Q: What does RPBE on rescaled r2SCAN geometries give for an isolated [110] nanowire with a diameter of 0.57 nm, made of cubic titanium(III) nitride (TiN) (space group Fm-3m) (modeled as a periodic Ti₄N₄ cell of 8 atoms)?
A: The Fermi-level density of states D(EF) after broadening (EF lying in the energy gap) is 0.391 states/(eV atom).

Q: What does DFT (PBEsol) give for cluster of 4 Al atoms on Cu(111) (no reaction with the surface) (remark: the same calculation in r2SCAN+rVV10 missed its lab check; a larger cell may hold a lower, longer shape)?
A: The energy of the heaped or upright form less the flat-lying form is 0.72 eV.

Task: estimate the transition-state theory on rev-vdW-DF2//r2SCAN+rVV10 result for the reaction Hf(OiPr)4 → Hf(OiPr)3* + OiPr* (Hf(OiPr)4 = tetraisopropoxohafnium) at a full inhibitor layer of butanethiol (bound by BuSH → C4H9* + S* + ½ H2; 2.7 per nm²), less one molecule per cell, on bare W(110) (1.48 nm² cell, gas at 10 Pa) (remark: not checked against measurements; a higher saddle may lie on the way; an unconfirmed saddle; the inhibitors move aside, over an unknown barrier; with estimated vibrations).
Answer: log10(k/s⁻¹) from the adsorbed state at 250 °C 4.7

Task: estimate the HSE06 on r2SCAN geometries result for a Ga atom (bonded to 4 O; to 5 O without the defect; 2.34 Å from the defect) at an O vacancy holding one H (charge +1; as H on metal; the missing O was bonded to 1 In and 3 Ga; nearest metals Ga at 1.6 Å, Ga at 2.3 Å, In at 2.4 Å, Ga at 2.5 Å and Ga at 3.1 Å) in amorphous phase of In-Ga-Zn-O with 1:3:2 cation stoichiometry (remark: such values missed their lab check; a learned potential made the glass).
Answer: gallium-71 quadrupolar coupling C_Q -14.1 MHz

Task: estimate the RPBE//r2SCAN+rVV10 result for the reaction SiH3CH3(g) → SiH2CH3* + H* (dissociative adsorption) at the two atoms of one dimer (bare Si and bare Si) on adsorbate-free Si(001)-2×1 with one Ga atom on the nearest crystallographically similar top site not bonded to the site (slab model with a 2.36 nm² lateral cell) (remark: r2SCAN+rVV10 missed its lab check on barriers).
Answer: activation energy from the adsorbed state 0.33 eV, TS energy vs. separated reactants 0.32 eV and reverse activation energy 1.96 eV

Task: estimate the optB88-vdW//rev-vdW-DF2 result for Ir(C₂H₄)* → Ir* + C₂H₄* on the Ir(111) surface (remark: the same calculation in rev-vdW-DF2 missed its lab check).
Answer: activation energy from the adsorbed reactant 1.12 eV

Task: estimate the rev-vdW-DF2 on r2SCAN+rVV10 geometries result for one Rh adatom on 6% biaxially tensile-strained free-standing monolayer 1H-MoS₂ with two S vacancies, one on each face, as near as they can be (remark: not checked against measurements; assumes that the spin changes freely; leaving the opening costs more).
Answer: through-sheet diffusion barrier from where the atom lands 0.31 eV

Q: What does RPBE//rev-vdW-DF2 give for direct dissociation of CO* to adsorbed C and adsorbed O over Mo(321)?
A: The activation energy from the adsorbed reactant is 0.62 eV and the transition-state energy relative to the gas-phase reactant is -0.97 eV.

Q: What does DFT (r2SCAN) give for O-deficient site (V_O) with 2 F added, close to the a-Al₂O₃/a-SiO₂ interface (at a depth of 1.2 Å in amorphous Al₂O₃ from interface 1) (remark: one site in one model; includes a wider rearrangement of the stack; not checked against measurements)?
A: The binding energy (positive if bound) relative to 2 separate atoms of interstitial F 5.1 Å into the amorphous Al₂O₃, Fermi level at the CBM of amorphous Al₂O₃ is -0.12 eV.

Q: What does ωB97M-V//ωB97X-D3(BJ) give for the gas-phase ion-pair formation e⁻ + Ti(NH2)2(NMe2) → Ti(NH2)2⁺ + NMe2⁻ + e⁻ (remark: not checked against measurements)?
A: The reaction threshold energy from thermochemistry at 0 K is 9.40 eV.

Q: What does r2SCAN+rVV10 give for the reaction [C7H17NO2Si]H* + Ru(EtCp)2 → [C7H17NO2Si]Ru(EtCp)* + EtCpH (Ru(EtCp)2 = bis(ethylcyclopentadienyl)ruthenium) at a full inhibitor layer of (3-aminopropyl)triethoxysilane (bound by APTES + H* → SiC7H18NO2* + C2H6O; 1.4 per nm²), less one molecule per cell, on amorphous SiO₂ film surface with an areal OH density of 4.1/nm² (1.45 nm² of surface per supercell) (remark: an unconfirmed saddle; one patch of a glass that a learned potential made; the slab has a lower form)?
A: The H–C distance of the forming or breaking bond in the activated complex is 1.26 angstrom, the Ru–N distance of the forming or breaking bond in the activated complex is 2.10 angstrom, the N–H distance of the forming or breaking bond in the activated complex is 1.46 angstrom, the shortest of 5 reacting Ru–C distances in the TS geometry is 2.15 angstrom and the longest of 5 reacting Ru–C distances in the TS geometry is 2.91 angstrom.

Q: What does harmonic transition-state theory on optB88-vdW//rev-vdW-DF2 give for the reaction Ti(N(CH3)2)2Cl2* + Al(C2H5)2* → Ti(N(CH3)2)2Cl* + Al(C2H5)2Cl* on Al-terminated γ-TiAl(110) (remark: the same calculation in rev-vdW-DF2 missed its lab check on barriers; a reactant or product has no intact minimum)?
A: The log10 of the reverse rate coefficient in s⁻¹ per surface site at 300 °C, for unit coverages of the reacting species is 8.1.

Task: estimate the r2SCAN + harmonic transition-state theory result for an O vacancy near the interface of amorphous SiO2 on amorphous InGaZnO4 (2.2 Å into the amorphous InGaZnO4 from interface 1, total charge +1, reaction: H in the O vacancy → the vacancy + H on a nearby anion) (remark: one path at one site in one model; may include a change elsewhere in the stack; the products have a lower arrangement; only H's modes are counted; no tunnelling; not checked against measurements).
Answer: KIE (kH/kD) of the reverse reaction at 125 °C 5.3 and KIE (kH/kD) of the reverse reaction at 400 °C 2.8

Task: estimate the DFT (r2SCAN) result for an O atom (bonded to 1 In, 1 Ga and 2 Zn; 2.52 Å from the defect) at an O vacancy holding two H (charge +2; as one H on metal and a hydroxyl; the missing O was bonded to 3 In and 1 Ga; nearest metals Ga at 1.8 Å, In at 2.3 Å, In at 2.3 Å, In at 2.3 Å and In at 3.5 Å) in amorphous phase of In-Ga-Zn-O with 5:1:3 cation stoichiometry (remark: such values missed their lab check; a learned potential made the glass).
Answer: C_Q(¹⁷O) 3.07 MHz and electric field gradient asymmetry parameter 0.44

Q: What does ωB97X-D3(BJ) give for the gas-phase reaction WCl5 + SiH3NHSiH3 → W(N(SiH3)2)Cl4 + HCl (second reactant: a molecular model of an imide bridge; surface modeled: silicon nitride)?
A: The ΔS_rxn at 298 K and 1 bar is -42.8 J/(mol K) and the ZPE contribution to the enthalpy of reaction is -7.3 kJ/mol.

Task: estimate the hybrid DFT (HSE06) result for Zn on Ga's site in wurtzite GaN (space group P63mc) (in its lowest form at each charge) (remark: not checked against measurements).
Answer: E_f(strained) − E_f(unstrained) for q = -1 at EF = E_VBM, hydrostatic ΔV/V0 = -1.5% 38 meV, E_f(strained) − E_f(unstrained) for q = -1 at EF = E_VBM, hydrostatic ΔV/V0 = +1.5% -39 meV, change in defect formation energy at -2% biaxial strain in the (001) plane for charge state -1, with the Fermi level at the VBM 3 meV, change in defect formation energy at +2% biaxial strain in the (001) plane for charge state -1, with the Fermi level at the VBM -168 meV, formation enthalpy change of the defect in charge state -1 with uniaxial loading along [100] to -1% strain, preferred orientation, Fermi energy at the valence-band edge -36 meV and formation enthalpy change of the defect in charge state -1 with uniaxial loading along [100] to +1% strain, preferred orientation, Fermi energy at the valence-band edge -41 meV